Simulation summary

compound  symmetry  method  remark  static dielectric constant
Zn₄HgTeS₄  No. 1  DFT (PBEsol)  doubtful  12